Crystal & Functional & Shortest interatomic distance across the interface [Å] & Interface dipole [eV] \\
\hline
fcc Au(100)/tetragonal Ba$_3$In$_2$O$_6$(001) interface & r2SCAN+rVV10 & 2.47 & 2.22 \\